- B2 TmCd: optB86b-vdW elastic constant C33 86.0 GPa, elastic constant C44 48.6 GPa, elastic constant C66 48.6 GPa
- CdI2-type cobalt(II) bromide: optB86b-vdW elastic constant C33 29.1 GPa, elastic constant C44 7.3 GPa, elastic constant C66 15.3 GPa
- cubic perovskite strontium germanate: r2SCAN+D3 elastic constant C33 343 GPa, elastic constant C44 167 GPa, elastic constant C66 167 GPa
- lead hafnate (PbHfO₃) (Pbam): optB86b-vdW elastic constant C33 260 GPa, elastic constant C44 72.9 GPa, elastic constant C66 84.9 GPa
- rock salt lead telluride (Fm3̄m): LDA elastic constant C33 138 GPa, elastic constant C44 15.8 GPa, elastic constant C66 15.8 GPa; vs experiment: C44 13.43 GPa (altaite, 298 K)
- wurtzite cadmium sulfide: OFR2 elastic constant C33 92.3 GPa, elastic constant C44 14.0 GPa, elastic constant C66 15.6 GPa; vs experiment: C33 94.4 GPa (greenockite, single crystal, 298 K), C44 14.87 GPa (hexagonal, single crystal, 298 K), C66 16.3 GPa (wurtzite, single crystal)
- skutterudite rhodium triarsenide: SCAN elastic constant C33 254 GPa, elastic constant C44 81.1 GPa, elastic constant C66 81.1 GPa
- wurtzite beryllium oxide (P6₃mc): revPBE elastic constant C33 443 GPa, elastic constant C44 134 GPa, elastic constant C66 151 GPa; vs experiment: C33 491.6 GPa (wurtzite, 298 K, ultrasonic), C44 153 GPa (bromellite, 298 K), C66 163 GPa (single crystal)